cubic W$_{6}$SnPb (Pm-3) (m/n superlattice, m = 1, n = 1) was studied in AM05, where its bulk modulus equals 261 GPa.
Within MACE-MPA-0 (machine-learned potential), tetragonal TaFe$_{2}$Ni$_{2}$Zn (P-4m2) (m/n superlattice, m = 2, n = 2) is found to have a bulk modulus of 179 GPa.
Within PET-OMat-S (machine-learned potential), TiNbAl2 (P4/mmm) (3 + 3 superlattice) is found to have a bulk modulus of 126 GPa.
orthorhombic PdAu$_{2}$Se (Cmcm) was studied in PET-OMAD-S (machine-learned potential), where its bulk modulus equals 86 GPa.
Within PET-MAD-S 1.6+D3(BJ) (machine-learned potential), orthorhombic ordered K$_{0.5}$Rb$_{0.5}$BrF (Cmmm) (m/n superlattice, m = 1, n = 1) is found to have a bulk modulus of 25 GPa.
Within SevenNet-0 (machine-learned potential), monoclinic SrMgNiPdSi$_{2}$ (P2/c) (m/n superlattice, m = 2, n = 2) is found to have a bulk modulus of 78 GPa.
Within DFT-PBEsol, orthorhombic ordered Co$_{2}$FeAl$_{0.5}$Ga$_{0.5}$ (Pmmn) (m/n superlattice, m = 2, n = 2) is found to have a bulk modulus of 213 GPa.
Ru4SiGe (P21/c) (2 + 2 superlattice) was studied in MACE-MPA-0 (machine-learned potential), where its bulk modulus equals 292 GPa.
Within PET-OMat-S (machine-learned potential), monoclinic Mg$_{2}$Cd$_{2}$Hg$_{2}$S$_{4}$TeSe (Cm) (m/n superlattice, m = 1, n = 1) is found to have a bulk modulus of 47 GPa.
Within SevenNet-l3i5 (machine-learned potential), trigonal Ni$_{2}$AlSi$_{2}$ (P-3m1) is found to have a bulk modulus of 155 GPa.
rhombohedral CsGdSe$_{2}$ (R-3m) was studied in MACE-MPA-0+D3(BJ) (machine-learned potential), where its bulk modulus equals 36 GPa.
AlB2-type YB$_{2}$ was studied in SevenNet-0 (machine-learned potential), where its bulk modulus equals 148 GPa.